intermetallic BaAg₅In₂ (space group #71)
functional: r²SCAN
width of the photon-energy range with hyperbolic dispersion: 0.00 eV
average interband contribution to Im(ε) in the 800–2500 nm range: 35

intermetallic Ni₅Cu₂Zn₅ (space group #12)
functional: r²SCAN
width of the photon-energy range with hyperbolic dispersion: 0.00 eV
average interband contribution to Im(ε) in the 800–2500 nm range: 40